{"formula": "In5Ge", "sg": "Cmmm, no. 65", "case": "lattice fixed to that of In5Sn", "xc": "DFT-HSE06", "density of states N(E) averaged over approximately E_F ± 0.2 eV [states/eV per atom]": 0.423}
{"formula": "rock-salt TiN", "sg": "Fm-3m", "case": "+2.4% shear strain between [001] and [110]", "xc": "r²SCAN-L", "density of states N(E) averaged over approximately E_F ± 0.2 eV [states/eV per atom]": 0.433, "mean Fermi speed [10⁵ m/s]": 6.795, "strain energy [meV/atom]": 2.975, "τ [GPa]": 4.134}
{"formula": "Hf2ZrNbN4", "sg": "P3m1, no. 156", "xc": "AM05", "density of states N(E) averaged over approximately E_F ± 0.2 eV [states/eV per atom]": 0.351}
{"formula": "CaScAg2Pb2", "sg": "P-3m1, no. 164", "case": "lattice fixed to that of CaScCu2Pb2", "xc": "DFT-r2SCAN", "density of states N(E) averaged over approximately E_F ± 0.2 eV [states/eV per atom]": 0.352}
{"formula": "MgPt2In", "sg": "I4/mmm", "case": "-3% biaxial strain in the (001) plane", "xc": "DFT-PBEsol", "density of states N(E) averaged over approximately E_F ± 0.2 eV [states/eV per atom]": 0.217, "mean Fermi speed [10⁵ m/s]": 11.33, "strain energy [meV/atom]": 22.80, "mean in-plane stress (negative in compression) [GPa]": -7.962}
{"formula": "Ni2C", "sg": "I4/mcm, no. 140", "xc": "DFT (LDA)", "density of states N(E) averaged over approximately E_F ± 0.2 eV [states/eV per atom]": 0.413}
{"formula": "CuSn", "sg": "P6/mmm, no. 191", "xc": "HSE03", "density of states N(E) averaged over approximately E_F ± 0.2 eV [states/eV per atom]": 0.351}
{"formula": "Ti2SSe3", "sg": "Pm, no. 6", "xc": "mTASK", "density of states N(E) averaged over approximately E_F ± 0.2 eV [states/eV per atom]": 0.056}
{"formula": "TaTiW2", "sg": "Imm2", "xc": "rev-vdW-DF2", "density of states N(E) averaged over approximately E_F ± 0.2 eV [states/eV per atom]": 0.918, "mean Fermi speed [10⁵ m/s]": 4.187}
{"formula": "La2Ag3AuSi4", "sg": "C222", "xc": "DFT-HSE06", "density of states N(E) averaged over approximately E_F ± 0.2 eV [states/eV per atom]": 0.200}
{"formula": "Sr2Ni2Si5Ge", "sg": "Amm2", "case": "at 6 GPa", "xc": "BEEF-vdW", "density of states N(E) averaged over approximately E_F ± 0.2 eV [states/eV per atom]": 0.308}
{"formula": "Lu3NbN4", "sg": "Cmmm", "xc": "DFT-r2SCAN", "density of states N(E) averaged over approximately E_F ± 0.2 eV [states/eV per atom]": 0.241}
{"formula": "Mg2BiN", "sg": "R-3m, no. 166", "xc": "r²SCAN+SOC", "density of states N(E) averaged over approximately E_F ± 0.2 eV [states/eV per atom]": 0.116}
{"formula": "CuTlTe2", "sg": "I-42d, no. 122", "xc": "DFT (LDA)", "density of states N(E) averaged over approximately E_F ± 0.2 eV [states/eV per atom]": 0.110}
{"formula": "Ti4ZrRh", "sg": "P4/mmm", "xc": "TM", "density of states N(E) averaged over approximately E_F ± 0.2 eV [states/eV per atom]": 0.967}
{"formula": "MgHfRuPt", "sg": "F-43m", "xc": "AM05", "density of states N(E) averaged over approximately E_F ± 0.2 eV [states/eV per atom]": 0.154, "mean Fermi speed [10⁵ m/s]": 4.726}
{"formula": "Ti3Cu2NiGaAl2", "sg": "Amm2, no. 38", "xc": "BLYP", "density of states N(E) averaged over approximately E_F ± 0.2 eV [states/eV per atom]": 0.673}
{"formula": "Zr4P2Se3S", "sg": "Pm, no. 6", "case": "uniaxial strain ∥ [100]: -2.25%, transverse dimensions constant", "xc": "rVV10", "remark": "doubtful", "density of states N(E) averaged over approximately E_F ± 0.2 eV [states/eV per atom]": 0.359}
{"formula": "BaPt2Au4", "sg": "I4/mmm, no. 139", "xc": "SCAN", "density of states N(E) averaged over approximately E_F ± 0.2 eV [states/eV per atom]": 0.414}
{"formula": "Sc4As3Se", "sg": "Cmmm, no. 65", "case": "lattice fixed to that of Sc4As3S", "xc": "vdW-DF-C09", "density of states N(E) averaged over approximately E_F ± 0.2 eV [states/eV per atom]": 0.240}
{"formula": "SrMgAgSn2", "sg": "I-4m2, no. 119", "case": "[001] axis strained uniaxially by +1.5%", "xc": "HSE03", "density of states N(E) averaged over approximately E_F ± 0.2 eV [states/eV per atom]": 0.206, "strain energy [meV/atom]": 1.481, "axial stress under uniaxial loading (tensile positive) [GPa]": 1.141}
{"formula": "IrAgCu2Al4", "sg": "Cmm2, no. 35", "case": "lattice fixed to that of IrCoCu2Al4", "xc": "mBEEF", "density of states N(E) averaged over approximately E_F ± 0.2 eV [states/eV per atom]": 0.281}
{"formula": "YPd2Al3", "sg": "P6/mmm, no. 191", "case": "+1.5% equibiaxial strain in (10-10)", "xc": "DFT-r2SCAN", "density of states N(E) averaged over approximately E_F ± 0.2 eV [states/eV per atom]": 0.394, "strain energy [meV/atom]": 6.164, "mean in-plane stress (negative in compression) [GPa]": 3.664}
{"formula": "Ca2HfZrP4", "sg": "P2/m, no. 10", "xc": "DFT-PBEsol", "density of states N(E) averaged over approximately E_F ± 0.2 eV [states/eV per atom]": 0.149, "modulus of rigidity (Hill average) [GPa]": 57.25, "Young's modulus (Voigt–Reuss–Hill average) [GPa]": 141.0, "Poisson's ratio from the Hill-averaged bulk and shear moduli": 0.232, "longitudinal sound speed in the polycrystalline material [km/s]": 5.819, "polycrystalline shear wave velocity [km/s]": 3.438}
{"formula": "TaNbCr4", "sg": "F-43m, no. 216", "case": "lattice fixed to that of HfNbCr4", "xc": "DFT-r2SCAN", "density of states N(E) averaged over approximately E_F ± 0.2 eV [states/eV per atom]": 0.941}
{"formula": "TaRhCoZn", "sg": "I-4m2, no. 119", "case": "pressure: 20 GPa", "xc": "DFT-r2SCAN", "density of states N(E) averaged over approximately E_F ± 0.2 eV [states/eV per atom]": 0.316, "mean Fermi speed [10⁵ m/s]": 5.894}
{"formula": "Ag2Ga2S3Te", "sg": "P3m1", "case": "at 1 GPa", "xc": "rVV10", "density of states N(E) averaged over approximately E_F ± 0.2 eV [states/eV per atom]": 0.344}
{"formula": "Ca3Al4Sn2", "sg": "P-62m, no. 189", "xc": "SCAN+rVV10", "remark": "doubtful", "density of states N(E) averaged over approximately E_F ± 0.2 eV [states/eV per atom]": 0.295}
{"formula": "V2Pd5Rh", "sg": "I4/mmm, no. 139", "xc": "WC", "density of states N(E) averaged over approximately E_F ± 0.2 eV [states/eV per atom]": 1.153, "electron spin polarization in an energy window around E_F [%]": 73.58, "maximum site-projected spin moment [μ_B]": 1.036}
{"formula": "Rh3PtGa2", "sg": "P2/m", "case": "+3% biaxial strain in the (001) plane", "xc": "HISS", "density of states N(E) averaged over approximately E_F ± 0.2 eV [states/eV per atom]": 0.430, "strain energy [meV/atom]": 26.06, "mean in-plane stress (negative in compression) [GPa]": 9.057}
{"formula": "HfZrAu2", "sg": "Pmmm, no. 47", "xc": "DFT-r2SCAN", "density of states N(E) averaged over approximately E_F ± 0.2 eV [states/eV per atom]": 0.979, "mean Fermi speed [10⁵ m/s]": 4.913, "ħω_p (directional average) [eV]": 6.529, "direction-averaged ρλ [10⁻¹⁶ Ω m²]": 7.092}
{"formula": "Hf2ZrSeTe5", "sg": "P3m1, no. 156", "case": "pressure: 6 GPa", "xc": "optB88-vdW", "density of states N(E) averaged over approximately E_F ± 0.2 eV [states/eV per atom]": 0.259}